First-principles data

When a vanadium dopant on a Ni site in Ni2Si (Pnma) (most stable of the symmetry-inequivalent sites) is calculated with DFT (r2SCAN), the net Bader charge of vanadium is 1.05 e, the V site moment, m(V) is 1.42 μB, the V_rel is 5.1 Å³, the minimum V-Si distance is 2.45 Å and the minimum V-Ni distance is 2.55 Å.
We ran DFT (r2SCAN) on V on W's site in amorphous Ru46W28N26 (mean over sites) (remark: a learned potential made the glass) and found that its QB(V) is 1.44 e, its atoms-in-molecules (AIM) volume of V is 9.1 Å³, its magnetic moment of the vanadium atom, m(V) is 0 μB and its shortest interatomic distance from V is 1.92 Å.
We ran DFT (r2SCAN) on amorphous W50Si20N30 with one added V atom (relaxation started from the biggest holes in the network, averaged over sites) (remark: a learned potential made the glass) and found that its V Bader charge in the transition state for the lowest-barrier migration hop is 1.05 e, its volume of the Bader basin of V at the easiest hop's saddle is 9.9 Å³, its atomic magnetic moment of V at the saddle of the minimum-barrier hop is 0.6 μB and its dNN(V) at the saddle point of the lowest-barrier hop is 1.95 Å.
We ran DFT (r2SCAN) on amorphous Ta4N with one added V atom (relaxation started from the biggest holes in the network, averaged over sites) (remark: a learned potential made the glass) and found that its Bader charge of V at its equilibrium site is 0.35 e, its atomic volume of V at its relaxed site from Bader analysis is 11.9 Å³, its magnetic moment of V at its equilibrium site is 0 μB and its relaxed NN distance around V is 2.18 Å.
We ran DFT (r2SCAN) on amorphous TiB2 with one added V atom (relaxation started from the biggest holes in the network, averaged over sites) (remark: a learned potential made the glass) and found that its V Bader charge in the transition state for the lowest-barrier migration hop is 0.90 e, its volume of the Bader basin of V at the easiest hop's saddle is 10.9 Å³, its atomic magnetic moment of V at the saddle of the minimum-barrier hop is 0.9 μB and its dNN(V) at the saddle point of the lowest-barrier hop is 2.11 Å.
When a V atom (in C4H13N2OV; bonded to 2 N and O, and to O of the surface) of the adsorbed product of the step O-V(NMe2)3* + H2O → O-V(NMe2)2(OH)* + HNMe2 (earlier: V(NMe2)4 binds at O-H and loses NMe2 as HNMe2) on α-cristobalite SiO2(101) slab with single (Q3) silanols at a coverage of 4.9 nm⁻² (adsorbate coverage of 0.61 per nm²) is calculated with r2SCAN on r2SCAN+rVV10 geometries (remark: the product may have lower forms; less sure, as electrons probably drifted into a level that the hole pulls down), the final-state Bader charge of V, including the core-hole charge is 1.71 e, the local spin moment of V in the presence of the core hole is 1.89 μB and the Bader electron gain ΔN of the adsorbate in response to core ionization (overestimates the transferred charge) is 0.24.
We ran DFT (r2SCAN) on V migration by the interstitial mechanism in NiSi2 (Fm-3m) and found that its Bader atomic charge of vanadium in the transition-state configuration is 0.89 e, its m_V at the TS is 1.91 μB, its transition-state relaxation volume is 19.0 Å³, its minimum V-Si distance at the transition state is 2.35 Å and its minimum V-Ni distance at the transition state is 2.38 Å.
We ran DFT (r2SCAN) on vanadium diffusion via vacancies in WSi2 (I4/mmm) (occupying the W lattice site, associated with a missing W atom) and found that its Bader atomic charge of vanadium in the transition-state configuration is 0.84 e, its m_V at the TS is 0 μB, its transition-state relaxation volume is 5.7 Å³ and its minimum V-Si distance at the transition state is 2.42 Å.